Computed values

Within LC-ωPBE-D3(BJ)/SMD//B3LYP-D4, Si–H bond cleavage in SiH₂F-H by OH⁻ in aqueous solution (3 additional explicit H₂O, etchant at 1 mol L⁻¹, associative reaction path) (remark: this method missed its lab check; no saddle was found, so a constrained structure stands in for it; in ωB97M-V/SMD it lies below a neighboring minimum, so is no barrier from that side) is found to have a ΔG‡(TS1) vs. separated reactants (Si–O formation + H transfer, 25 °C) of 30.9 kJ/mol. the aqueous cleavage of the Si-Cl bond of Si(SiH3)3-Cl (a cluster model of silicon after a halogen's etch) by F⁻ (6 further explicit waters, etchant at 1 mol/L, associative path) was studied in PBE0-D3(BJ)/SMD//B3LYP-D4 (remark: this method missed its lab check; no saddle was found, so a constrained structure stands in for it), where its Gibbs free energy change at 25 °C from the separated reactants to transition state 1 (Si-F bond-forming step) equals 28.5 kJ/mol and its ΔG of TS2 vs. separated reactants (Si–Cl cleavage, 25 °C) equals 35.4 kJ/mol. the aqueous cleavage of the Ge-Cl bond of Ge(OH)3-Cl by OH⁻ (3 further explicit waters, etchant at 1 mol/L, associative path) was studied in r²SCAN-D4/SMD//B3LYP-D4 (remark: this method missed its lab check; in ωB97M-V/SMD it lies below a neighboring minimum, so is no barrier from that side), where its Gibbs free energy change at 25 °C from the separated reactants to transition state 1 (Ge-O bond-forming step) equals -0.4 kJ/mol, its TS2 free energy referenced to the free reactants (H-transfer step, T = 25 °C) equals -3.7 kJ/mol and its TS3 free energy relative to infinitely separated reactants (Ge–Cl scission with 2 H transfers, T = 25 °C) equals -10.0 kJ/mol. the aqueous cleavage of the Si-O bond of Si(OH)3-OSi(OH)3 (a cluster model of SiO2) by water (helped by NH4⁺) (3 further explicit waters, etchant at 1 mol/L, associative path) was studied in PBE0-D3(BJ)/SMD//B3LYP-D4 (remark: this method missed its lab check; in ωB97M-V/SMD it lies below a neighboring minimum, so is no barrier from that side), where its Gibbs free energy change at 25 °C from the separated reactants to transition state 1 (Si-O bond-forming step) equals 57.6 kJ/mol and its TS2 free energy referenced to the free reactants (H-transfer step, T = 25 °C) equals 65.4 kJ/mol. the aqueous oxidation of the Si-Si bond of SiH2(OH)-SiH2PH2 (a cluster model of phosphorus-doped silicon) by peracetic acid (explicit solvation by 3 extra waters, 1 molar etchant, oxidation in more than one elementary step) was studied in ωB97M-V/C-PCM//B3LYP-D4 (remark: this method missed its lab check; in ωB97M-V/SMD it lies below a neighboring minimum, so is no barrier from that side), where its Gibbs free energy of the first transition state (Si-O bond formation and 2 H transfers) relative to the separated reactants at 25 °C equals 86.4 kJ/mol. Within PBE0-D3(BJ)/SMD//B3LYP-D4, the aqueous oxidation of the Si-Si bond of Si(AsH2)(SiH3)(OH)-SiH3 (a cluster model of silicon with arsenic) by H2O2 (explicit solvation by 3 extra waters, 1 molar etchant, oxidation in more than one elementary step) (remark: this method missed its lab check; in ωB97M-V/SMD it lies below a neighboring minimum, so is no barrier from that side) is found to have a ΔG‡(TS1) vs. separated reactants (Si–O formation + H transfer, 25 °C) of 65.8 kJ/mol. Si nitride Si-N bond cleavage by F⁻ (SiF₃-NHSiH₃ cluster, water as solvent) (3 additional explicit H₂O, etchant at 1 mol L⁻¹, associative reaction path) was studied in LC-ωPBE-D3(BJ)/SMD//B3LYP-D4 (remark: this method missed its lab check; in ωB97M-V/SMD it lies below a neighboring minimum, so is no barrier from that side; the vibrations don't confirm a saddle), where its Gibbs free energy change at 25 °C from the separated reactants to transition state 1 (Si-F bond-forming step) equals 22.3 kJ/mol. the aqueous cleavage of the Si-N bond of Si(OH)3-N(SiH3)2 (a cluster model of silicon nitride) by water (3 further explicit waters, in pure water, associative path) was studied in ωB97M-V/C-PCM//B3LYP-D4 (remark: this method missed its lab check; in ωB97M-V/SMD it lies below a neighboring minimum, so is no barrier from that side), where its Gibbs free energy of the first transition state (Si-O bond formation and 2 H transfers) relative to the separated reactants at 25 °C equals 101.9 kJ/mol. Within LC-ωPBE-D3(BJ)/SMD//B3LYP-D4, F⁻-induced Ge–O bond scission in the GeO₂ model cluster GeF₃-OGe(OH)₃ in water (3 additional explicit H₂O, etchant at 1 mol L⁻¹, associative reaction path) (remark: this method missed its lab check; no saddle was found, so a constrained structure stands in for it; in ωB97M-V/SMD it lies below a neighboring minimum, so is no barrier from that side) is found to have a Gibbs free energy change at 25 °C from the separated reactants to transition state 1 (Ge-F bond-forming step) of 17.4 kJ/mol. Within r²SCAN-D4/SMD//B3LYP-D4, Ge-H hydrolysis of Ge(GeH₃)(OH)₂-H by H2O (Ge cluster model, aqueous) (extra explicit H2O: 3, medium: pure water, mechanism: associative) (remark: this method missed its lab check; in ωB97M-V/SMD it lies below a neighboring minimum, so is no barrier from that side) is found to have a Gibbs free energy of the first transition state (Ge-O bond formation and 2 H transfers) relative to the separated reactants at 25 °C of 74.8 kJ/mol. the splitting of MoO₂(OH)-OMoO₂OH (MoO₃ model cluster) at the Mo–O bond by H₂O₂ (its O–O bond remaining unbroken) under aqueous conditions (plus 3 explicit H2O, etchant conc. 1 M, route beginning with attachment of the incoming group to the metal) was studied in LC-ωPBE-D3(BJ)/SMD//B3LYP-D4 (remark: this method missed its lab check; no saddle was found, so a constrained structure stands in for it; includes the metal's uptake of water; the metal may hold too few waters; forms with a further bridge, which can be much lower, were left out), where its Gibbs free energy change at 25 °C from the separated reactants to transition state 1 (Mo-O bond-forming step) equals 27.3 kJ/mol. Within PBE0-D3(BJ)/SMD//B3LYP-D4, the aqueous cleavage of the Si-Ge bond of SiH(SiH3)2-GeH3 (a cluster model of SiGe) by HF (3 further explicit waters, etchant at 1 mol/L, associative path) (remark: this method missed its lab check; in ωB97M-V/SMD it lies below a neighboring minimum, so is no barrier from that side) is found to have a Gibbs free energy of the first transition state (Si-F bond formation and 2 H transfers) relative to the separated reactants at 25 °C of 75.9 kJ/mol and a relative Gibbs energy of the third transition state (hydrogen transfer, 25 °C, separated reactants = 0) of 109.1 kJ/mol.